We ran PET-OMat-S (machine-learned potential) on orthorhombic intermetallic Co2Pt3CuAl6 [Pmm2] and found that its ΔEf is -0.70 eV per atom.
We ran PET-OMAD-S (machine-learned potential) on orthorhombic intermetallic TaW2Mo [Cmm2] and found that its ΔEf is -0.04 eV per atom.
When stishovite (SiO2) is calculated with r2SCAN+D4 (remark: doubtful: it includes the strain energy of another functional's geometry), the ΔEf is -2.98 eV per atom. When it is measured, the formation enthalpy is -874.4 kJ/mol (stishovite, 298 K).
When SnGe3O8 [P2] is calculated with PBEsol, the ΔEf is -1.73 eV per atom.
When monoclinic BiSbSTe2 [C2/m] is calculated with LDA (remark: doubtful: it includes the strain energy of another functional's geometry), the ΔEf is -0.25 eV per atom.
When triclinic SbI3Cl5F3 [P1] is calculated with SevenNet-l3i5 (machine-learned potential) (remark: doubtful: it includes the strain energy of another functional's geometry), the ΔEf is -0.91 eV per atom.
When rhombohedral intermetallic TaCo2Ni [R-3m] is calculated with SevenNet-0 (machine-learned potential), the ΔEf is -0.32 eV per atom.
When rhombohedral ordered Si2.5Ge0.5N4 [R-3m] is calculated with WC (remark: doubtful: it includes the strain energy of another functional's geometry), the ΔEf is -0.96 eV per atom.